r2SCAN + harmonic transition-state theory gives hydrogen interstitial migration in AlV2C [P6_3/mmc] (excluding tunneling effects, slowest principal axis of D, parallel to [001]) (remark: not checked against measurements) a log₁₀ D (D in m²/s) at 100 °C of -35.8, a log₁₀ D (D in m²/s) at 400 °C of -22.0, a log₁₀ D (D in m²/s) at 800 °C of -15.7, an Arrhenius activation energy E_a of diffusion at 400 °C of 2.28 eV and a common logarithm of the diffusion frequency factor D₀ in m²/s at 400 °C of -5.0.
r2SCAN + harmonic transition-state theory predicts that carbon interstitial migration in Ru [P6_3/mmc] (along the [001] axis of maximum diffusivity) (remark: this method missed its lab check on diffusivities) has a log₁₀ D (D in m²/s) at 100 °C of -26.0, a log₁₀ D (D in m²/s) at 400 °C of -17.2, a log₁₀ D (D in m²/s) at 800 °C of -13.0, an Arrhenius activation energy E_a of diffusion at 400 °C of 1.48 eV and a common logarithm of the diffusion frequency factor D₀ in m²/s at 400 °C of -6.1.
PBEsol + harmonic transition-state theory on rescaled r2SCAN geometries and vibrations predicts that oxygen interstitial migration in Cu [Fm-3m] (remark: the same calculation in r2SCAN missed its lab check on diffusivities) has a log₁₀ D (D in m²/s) at 100 °C of -14.5, a log₁₀ D (D in m²/s) at 400 °C of -10.8, a log₁₀ D (D in m²/s) at 800 °C of -9.2, an Arrhenius activation energy E_a of diffusion at 400 °C of 0.60 eV and a common logarithm of the diffusion frequency factor D₀ in m²/s at 400 °C of -6.3.
r2SCAN + harmonic transition-state theory gives boron interstitial migration in TaN [P-6m2] (kick-out configuration with B in place of N at the energy minimum, transport in the fastest direction, lying within the (001) plane) (remark: not checked against measurements; the path seems to pass a lower site, so the real barrier is higher; most of the impurity would be trapped at vacancies, so a measured diffusivity would be lower; reaching this path from the most stable site may cost more) a log₁₀ D (D in m²/s) at 100 °C of -15.0, a log₁₀ D (D in m²/s) at 400 °C of -11.3, a log₁₀ D (D in m²/s) at 800 °C of -9.7, an Arrhenius activation energy E_a of diffusion at 400 °C of 0.60 eV and a common logarithm of the diffusion frequency factor D₀ in m²/s at 400 °C of -6.8.
r2SCAN + harmonic transition-state theory predicts that bromine interstitial migration in Al2Cu [I4/mcm] (along the [001] axis of maximum diffusivity) (remark: not checked against measurements; the small cell strains the interstitial, raising its energy; the small cell strains the saddle, raising its energy; the whole cell distorts at a saddle, so it may depend much on the cell's size; one saddle of the network is mostly a move of host atoms, with an assumed prefactor; one hop wasn't confirmed by a DFT saddle, so a barrier may be higher; most of the impurity would be trapped at vacancies, so a measured diffusivity would be lower) has a log₁₀ D (D in m²/s) at 100 °C of -23.6, a log₁₀ D (D in m²/s) at 400 °C of -15.7, a log₁₀ D (D in m²/s) at 800 °C of -12.1, an Arrhenius activation energy E_a of diffusion at 400 °C of 1.31 eV and a common logarithm of the diffusion frequency factor D₀ in m²/s at 400 °C of -5.9.
RPBE + harmonic transition-state theory on rescaled r2SCAN geometries and vibrations predicts that hydrogen interstitial migration in ZrSi2 [Cmcm] (excluding tunneling effects, slowest principal axis of D, parallel to [010]) (remark: not checked against measurements; most of the impurity would be trapped at vacancies, so a measured diffusivity would be lower) has a log₁₀ D (D in m²/s) at 100 °C of -13.4, a log₁₀ D (D in m²/s) at 400 °C of -10.0, a log₁₀ D (D in m²/s) at 800 °C of -8.4, an Arrhenius activation energy E_a of diffusion at 400 °C of 0.56 eV and a common logarithm of the diffusion frequency factor D₀ in m²/s at 400 °C of -5.8.
RPBE + harmonic transition-state theory on rescaled r2SCAN geometries and vibrations gives oxygen interstitial migration in TiSi2 [Cmcm] (along the [001] axis of maximum diffusivity) (remark: not checked against measurements; most of the impurity would be trapped at vacancies, so a measured diffusivity would be lower; reaching this path from the most stable site may cost more) a log₁₀ D (D in m²/s) at 100 °C of -14.3, a log₁₀ D (D in m²/s) at 400 °C of -10.7, a log₁₀ D (D in m²/s) at 800 °C of -9.1, an Arrhenius activation energy E_a of diffusion at 400 °C of 0.59 eV and a common logarithm of the diffusion frequency factor D₀ in m²/s at 400 °C of -6.3.
r2SCAN + harmonic transition-state theory predicts that boron interstitial migration in AlTi2C [P6_3/mmc] (direction of maximum diffusivity, which lies in the (001) plane) (remark: not checked against measurements) has a log₁₀ D (D in m²/s) at 100 °C of -21.0, a log₁₀ D (D in m²/s) at 400 °C of -14.4, a log₁₀ D (D in m²/s) at 800 °C of -11.3, an Arrhenius activation energy E_a of diffusion at 400 °C of 1.10 eV and a common logarithm of the diffusion frequency factor D₀ in m²/s at 400 °C of -6.1.
PBEsol + harmonic transition-state theory on rescaled r2SCAN geometries and vibrations gives carbon interstitial migration in AlOs [Pm-3m] (remark: not checked against measurements) a log₁₀ D (D in m²/s) at 100 °C of -30.4, a log₁₀ D (D in m²/s) at 400 °C of -19.7, a log₁₀ D (D in m²/s) at 800 °C of -14.7, an Arrhenius activation energy E_a of diffusion at 400 °C of 1.78 eV and a common logarithm of the diffusion frequency factor D₀ in m²/s at 400 °C of -6.4.
RPBE + harmonic transition-state theory on rescaled r2SCAN geometries and vibrations predicts that an excess nitrogen atom in a-Ta4N5 (averaged over cells, tunneling neglected) (remark: not checked against measurements; the glass itself settled at a site, which makes this unsure; a most stable site has a host atom moved to another place, and a lower one may have been missed; an unconverged hop may be higher; exchange with the host's own atoms wasn't searched, and may be easier; for H in metallic glasses such barriers are mostly above the measured ones; a learned potential made the glass; may be off by several orders of magnitude) has a log10 diffusivity (m²/s, 25 °C) of -64.8, a log10 diffusivity (m²/s, 100 °C) of -53.1 and a log10 diffusivity (m²/s, 400 °C) of -32.3.
r2SCAN + harmonic transition-state theory predicts that O migration by the interstitial mechanism in TiAl [P4/mmm] (in the slowest direction, nearly isotropic) (remark: not checked against measurements; run without spin, though r2SCAN would give the crystal moments; a lower path may have been missed; reaching this path from the most stable site may cost more) has a log₁₀ D (D in m²/s) at 100 °C of -24.0, a log₁₀ D (D in m²/s) at 400 °C of -15.9, a log₁₀ D (D in m²/s) at 800 °C of -12.2, an Arrhenius activation energy E_a of diffusion at 400 °C of 1.33 eV and a common logarithm of the diffusion frequency factor D₀ in m²/s at 400 °C of -6.0.
r2SCAN + harmonic transition-state theory predicts that O migration by the interstitial mechanism in TiAl3 [I4/mmm] (in the slowest direction, nearly isotropic) (remark: not checked against measurements) has a log₁₀ D (D in m²/s) at 100 °C of -11.7, a log₁₀ D (D in m²/s) at 400 °C of -9.2, a log₁₀ D (D in m²/s) at 800 °C of -8.3, an Arrhenius activation energy E_a of diffusion at 400 °C of 0.32 eV and a common logarithm of the diffusion frequency factor D₀ in m²/s at 400 °C of -6.8.